First-principles data

[HISS] wurtzite ZnO (P6₃mc, #186), Ir_Zn center, N↑ − N↓ equivalent to 2 μB at q = +1 and 3 μB at q = 0 (remark: a lower electronic state was found; from an extrapolated curve; such values missed their lab check): E_rel (q = 0, from the q = +1 geometry) = 2.35 eV
[r2SCAN+rVV10] antipolar orthorhombic (Pbca) Hf0.5Zr0.5O2 with La on 9.38% of the cation sites and P on 9.38% of the cation sites, stress-free, one quasi-random Hf13Zr13La3P3O64 cell: mean net Bader charge of La = 2.17 e, mean net Bader charge of Hf = 2.72 e, mean net Bader charge of Zr = 2.68 e, mean net Bader charge of P = 3.85 e, mean net Bader charge of O = -1.38 e
[G0W0@ωB97X-D3(BJ)//ωB97X-D3(BJ)] gaseous WHF3, name: trifluorohydridotungsten (remark: not checked against measurements): negative of the energy of occupied level 7 relative to vacuum, counted from the highest, degenerate levels grouped = 17.0 eV, negative of the energy of occupied level 8 relative to vacuum, counted from the highest, degenerate levels grouped = 36.6 eV, negative of the energy of occupied level 9 relative to vacuum, counted from the highest, degenerate levels grouped = 37.2 eV
[r2SCAN+rVV10] HfO₂ (polar orthorhombic, No. 29) doped with La on 6.25% of cation sites and H on 3.12% of anion sites, σ = 0, Hf₃₀La₂O₆₂H₂ SQS (one configuration), monodomain, direction 1 = longest axis, direction 3 = +P defined from the fluorite structure (remark: not checked against measurements): d33 = -2.4 pm/V, d31 = -2.9 pm/V, d32 = -1.8 pm/V, d15 = -2.9 pm/V, d24 = 5.8 pm/V, d33,f of a substrate-clamped film along the c axis = -3.92 pm/V
[DFT-LDA] 8-formula-unit perovskite BaZrO₃ cell containing 1 Mg and 2 Nb in place of Zr atoms, lowest-energy ordering found, zero-stress cell, space group P4/m, pseudocubic lattice parameters a ≤ b ≤ c, single domain at 0 K under fixed strain (remark: not checked against measurements): differential permittivity along c averaged over fields from −1 to +1 MV/cm = 55.4, polarization change ΔP along c under an applied field of 1 MV/cm = 4.81 μC/cm², stored energy density ∫E dP from 0 to 1 MV/cm along c = 2.41 J/cm³
[r2SCAN meta-GGA] quartz (SiO₂) (P3₂21, #154), S_O-S_O associate, minimum-energy configuration at every charge state (remark: its two charges lie on unlike sites or axes; not checked against measurements): charge-state transition level (0/+1) referenced to the VBM = 1.49 eV, ∂(ε(+1/0) − E_VBM)/∂P = 57 meV/GPa, pressure coefficient of the (+1/0) transition level relative to the conduction band, as depth below the CBM = 36 meV/GPa
[GGA-PBEsol] WC-type TaN, Va_Ta-mediated Pd_Ta diffusion, path: the lowest for long-range travel within one plane (remark: a rival form or path lies close; not checked against measurements): migration barrier at a hydrostatic volumetric strain of -1.5% = 2.883 eV, migration barrier at a hydrostatic volumetric strain of +1.5% = 2.682 eV, Em at -2% biaxial (001) in-plane strain = 3.053 eV, Em at +2% biaxial (001) in-plane strain = 2.438 eV, lowest migration barrier over all orientations with uniaxial stress along [100] giving -1% strain = 2.751 eV, lowest migration barrier over all orientations with uniaxial stress along [100] giving +1% strain = 2.695 eV
[RPBE//r2SCAN+rVV10] initially bare 4H-SiC(112̄0) after adsorption of 3.7 Br per nm², reaction Br(g) → Br(surface), periodic surface cell, 1.07 nm² in area (remark: r2SCAN+rVV10 missed its lab check on metals): avg. reaction energy, zero to current coverage = -2.46 eV
[r2SCAN meta-GGA] amorphous oxide with a metal composition of In:Ga:Zn = 1:2:1, Ga atom (bonded to 4 O; 2.57 Å from the defect) at an O vacancy holding one H (charge +1; as H on metal; the missing O was bonded to 1 In and 2 Ga; nearest metals Ga at 1.6 Å, Ga at 2.8 Å, In at 2.8 Å, In at 2.9 Å and Zn at 3.2 Å) (remark: such values missed their lab check; a learned potential made the glass): ⁷¹Ga quadrupole coupling constant (C_Q) = 26.2 MHz, EFG asymmetry parameter η = 0.85
[LAK on r2SCAN geometries] amorphous oxide with a metal composition of In:Ga:Zn = 1:4:1, O atom (bonded to 1 In, 1 Ga and 1 Zn at 1.79 to 2.09 Å), undefected host, quenched structure no. 5 (remark: such values missed their lab check; a learned potential made the glass): C_Q (e²qQ/h) of ¹⁷O = 3.41 MHz
[r2SCAN meta-GGA] baddeleyite-type HfO₂, Sn_Hf-Liᵢ associate, N↑ − N↓ equivalent to 0 μB at q = +1 and 1 μB at q = 0 (remark: one charge is never the lowest (negative U); this method missed its lab check): charge-state transition level (0/+1) referenced to the VBM = 3.78 eV, charge-state transition level (0/+1) under the CBM = 0.81 eV
[r2SCAN-D4/SMD//B3LYP-D4 with no outer waters and a literature proton hydration energy] the aqueous equilibrium [VO(C6H7O7)(OH)(H2O)]⁺ ⇌ [VO(C6H6O7)(OH)(H2O)] + H⁺, ligand, in any protonation state: citrate (remark: the same calculation in ωB97M-V/SMD missed its lab check; the method's mean absolute error on like measurements is 4.0 log units): negative base-10 logarithm of the acid dissociation constant at 25 °C = -6.8
[r2SCAN+rVV10] (-201) surface of β (C2/m) Ga2O3, bare, lowest termination found (remark: not checked against measurements): γ = 1.30 J m-2
[r2SCAN+rVV10] non-crystalline SnO₂, one Ne atom, at one cell's bottleneck, in a ring of 4 Sn and 4 O atoms, centred 1.66 Å from the nearest atom of the undisturbed glass, closest contact Ne to O 2.08 Å, at the transition state (remark: a learned potential made the glass; bonds of the glass change): highest harmonic frequency from the guest-only partial Hessian = 500 cm⁻¹, 2nd highest harmonic vibrational wavenumber of the guest in the rigid glass = 320 cm⁻¹
[r2SCAN meta-GGA] Ca-doped Cu Σ5 (310)[001] symmetric tilt grain boundary (fcc), Cu substitutional site, 1.6 Å off the boundary plane, 1 solute/0.81 nm² (remark: this method missed its lab check): solute binding energy relative to a substitutional site in bulk Cu, negative if bound = -1.22 eV
[HSE06 on r2SCAN geometries] Si (Fd3̄m, #227), calcium interstitial at the 90° Shockley partial, Burgers vector 1/6⟨112⟩, line along ⟨110⟩, glide plane (111), core structure: glide set, with the single-period reconstruction, one defect per 15.4 Å of line (remark: the same calculation in r2SCAN missed its lab check; the clean core has a lower form, which was corrected for): defect–dislocation interaction energy, attraction counted as positive, Fermi energy 0.1 eV above the valence band edge = 2.04 eV, defect–dislocation interaction energy, attraction counted as positive, Fermi energy 0.98 eV above the valence band edge = 2.17 eV
[r2SCAN meta-GGA] C (Fd3̄m, #227), diffusion of interstitial Pt, path: the lowest for long-range travel, charge 0 (remark: a rival form or path lies close; this method missed its lab check): migration barrier at a hydrostatic volumetric strain of -1.5% = 4.777 eV, migration barrier at a hydrostatic volumetric strain of +1.5% = 4.676 eV, diffusion barrier with -2% equibiaxial strain applied in the (001) plane (most favourable orientation) = 4.717 eV, diffusion barrier with +2% equibiaxial strain applied in the (001) plane (most favourable orientation) = 4.697 eV, lowest migration barrier over all orientations with uniaxial stress along [110] giving -1% strain = 4.655 eV, lowest migration barrier over all orientations with uniaxial stress along [110] giving +1% strain = 4.752 eV
[rev-vdW-DF2] CH₃C(O)O* → CH₂C(O)O* + H* on Pt(111): r(C···H) of the scissile bond in the transition structure = 1.50 angstrom, rigid-slab imaginary frequency at the first-order saddle point, given as a positive number = 895 cm⁻¹, q_ads(TS), net Bader charge = -0.43 e, ΔZPE‡ (forward) = -0.17 eV
[r2SCAN ΔSCF on r2SCAN+rVV10 geometries] hexagonal La₂O₃(0001) hydroxylated to 10.0 OH groups/nm², Si atom (in H2ISi; bonded to 2 H and I, and to O of the surface) of reacted SiH2I2 (split into H2ISi (on O) and I (on La)), at a coverage of 0.83/nm² (remark: not checked against measurements; one of several forms of this termination; the surface is metastable, as it has a lower form; other products may be lower; a little less sure, as it converged slowly): Si 2p3/2 core-level shift relative to Si bonded to 2 H and 2 I in gas-phase SiH₂I₂ = -3.05 eV, final-state contribution to the Si 2p3/2 core-level shift relative to Si bonded to 2 H and 2 I in gas-phase SiH₂I₂ = -0.67 eV
[r2SCAN+rVV10] a 4-atom Re cluster on bare TiC(100), lowest heaped or upright form: shortest Re-Re internuclear distance in the cluster = 2.29 angstrom, minimum distance to surface C atoms = 1.95 angstrom, net Bader charge of the cluster = 0.91 e, sum of the Hirshfeld spin moments of the cluster atoms = 0.7 μ_B, metal–support adhesion energy of the whole cluster, with the free cluster held in its adsorbed shape (positive if bound) = 11.42 eV
[r2SCAN+rVV10] clean InP(001)-2×4 with heterodimers, reaction Bi(CH3)3(g) → Bi(CH3)2* + CH3* (dissociative adsorption; Bi(CH3)2 goes to the In atom and CH3 to the P atom) at the two atoms of one dimer (bare In and bare P), simulation box cross-sectional area: 2.77 nm2: zero-point energy correction to the activation barrier from the adsorbed state = -0.05 eV, zero-point energy of the transition state relative to that of the isolated reactants = -0.03 eV, change in zero-point energy upon adsorption, before any reaction = 0.02 eV, ZPE(product) − ZPE(separated reactants) = 0.05 eV
[r2SCAN+rVV10 + transition-state theory with a kT/h prefactor] O vacancy near the interface of m-HfO₂(001) on a-SiO₂, 6.0 Å into the amorphous SiO2 from interface 1, total charge 0, reaction: Si-Si + HCl → Si-Cl + H-Si (remark: one path at one site in one model; the reactants have a lower arrangement; not checked against measurements): log10(kf/s⁻¹) with zero-point energy correction at 125 °C = -0.8, log10(kf/s⁻¹) with zero-point energy correction at 400 °C = 5.0
[DD-PBE0] F on O's site in amorphous Ga-Zn oxide (Ga:Zn = 5:1), at an O site originally bonded to Ga at 1.84 Å, Ga at 1.86 Å, Zn at 2.03 Å, Fermi level at the conduction band minimum, against ½F2 and ½O2 (remark: a learned potential made the glass; not checked against measurements; one site in one model; it settled at another place or with other bonds): E_form, charge state +1 = 0.64 eV
[rev-vdW-DF2 + harmonic transition-state theory] outward diffusion of B at the Nb(110) surface, 1.6 B atoms/nm², from its most stable site 2.15 to 4.3 Å deep to that up to 2.15 Å deep (remark: not checked against measurements): decimal logarithm of the rate constant k in reciprocal seconds at 200 °C = 0.8, decimal logarithm of the rate constant k in reciprocal seconds at 300 °C = 3.0, decimal logarithm of the rate constant k in reciprocal seconds at 400 °C = 4.5
[HSE06 on r2SCAN geometries] amorphous In-Ga-Zn oxide (In:Ga:Zn = 5:1:6), O atom (neighbours Ga at 1.89 Å (which has 4 O), Zn at 2.01 Å (4 O), Zn at 2.15 Å (3 O), In at 2.21 Å (6 O); 2.66 Å from the defect) at interstitial H (charge -1; as H on metal; nearest metals Zn at 1.6 Å, Zn at 1.7 Å, In at 3.1 Å, In at 3.4 Å and Zn at 3.4 Å) (remark: such values missed their lab check; a learned potential made the glass; usually not the lowest form at this charge; includes a lasting rearrangement of the glass; the sign means little, as η is near 1): C_Q (e²qQ/h) of ¹⁷O = 3.03 MHz, EFG asymmetry parameter η = 0.91
[r2SCAN meta-GGA] molybdenite (MoS₂) (P6₃/mmc, #194), Cl_S-N_S associate, 2H polytype, at the measured lattice, charge -1, Cs symmetry, local vibrational mode: the 3rd highest of 4: harm. freq. = 550 cm⁻¹, ν̃_harm (¹⁴N → ¹⁵N at the defect's N) = 534 cm⁻¹
[r2SCAN+rVV10] Pb single atom + V_S(top) in free-standing 1T-PtS₂ monolayer (remark: this method missed its lab check): binding strength at the deepest site, measured from the isolated atom (positive if bound) = 3.71 eV, energy change on moving one Pb atom from the bulk to its most stable site = -0.61 eV, energy relative to an adatom on the pristine sheet at its deepest site = -2.09 eV
[rev-vdW-DF2] bare Ir(111) surface, band of the symmetric C-H stretch of CH2 bonded to C and Zn (one mode per cell) at the reacting site before the step ZnEt* → Zn* + Et* (earlier: ZnEt2 dissociates at its bond to Et), computational cell 1.0 nm² in area: average bond length for the stretching mode = 1.103 angstrom
[PBEsol ΔSCF on r2SCAN geometries] amorphous SiO2 between TiN(001) electrodes with 1.7 more O per nm², Ti atom (bonded to 4 N at 2.08 to 2.12 Å; 2.1 Å from the defect's centre; 2.1 Å into the electrode from the electrode's other outer plane) at an N vacancy (4.2 Å into the electrode from the electrode's outer plane) in a stack (remark: atoms' shifts narrowly missed their lab check; one small model of the interface): change in the same atom's Ti 2p binding energy on introducing the defect = -0.43 eV, Ti 2p core-level shift in the initial-state approximation, with respect to the same atom in the absence of the defect = -0.40 eV, Ti 2p ΔBE, final-state part (with defect minus without, same atom) = -0.03 eV
[r2SCAN+rVV10 with HSE06 band edges] ordered AlSb₀.₇₅As₀.₂₅ (P4̄3m, #215), Bᵢ center, alloy with ordered site occupancies, growth conditions best suited to forming the defect, μ_B − μ_B(elemental) = -0.06 eV (remark: a lower state may be missing; not checked against measurements): defect formation energy with EF halfway between the VBM and CBM = 3.50 eV
[r2SCAN+rVV10] near-interface Ga dangling bond backed by three N, SiO₂ on the polar faces of Al₀.₂₅Ga₀.₇₅N, 0.6 Å into the Al0.25Ga0.75N from interface 1, the metal face, (0001), of Al0.25Ga0.75N against SiO2, total charge 0, reaction: among the atoms of Ga-H + HF, a step that breaks Ga-H and F-H and forms Al-F and H-H (remark: one path at one site in one model; an end point may not be fully relaxed; not checked against measurements): EFS relative to isolated neutral passivated site + HF(g) = -1.44 eV
[RPBE//rev-vdW-DF2] Rh(CH₂CHCH₂)₃(ads) on CO-precovered Rh(111) with a CO areal density of 7.6 × 10^14 cm⁻², slab area 1.57 × 10⁻¹⁴ cm² per cell (remark: the same calculation in rev-vdW-DF2 missed its lab check on clean surfaces; an adsorbed state may be short-lived): adsorbate binding energy (negative = attractive) = 0.11 eV